Calculated properties

Cr transport along the coincidence interface of Cu(111) with β-Si3N4(0001), 9:1 heterointerface supercell, azimuthal angle 0°, misfit strain of -0.3% and -0.3% accommodated in Si3N4; PBEsol (remark: the same calculation in r2SCAN missed its lab check; an idealized interface); energy of the substitutional Cr above the most stable state of Cr there 0.00 eV; energy of the pair of substitutional Cr and a vacancy on Cu sites above the most stable state of Cr there 0.75 eV; energy of the Cr interstitial or interstitialcy above the most stable state of Cr there 0.44 eV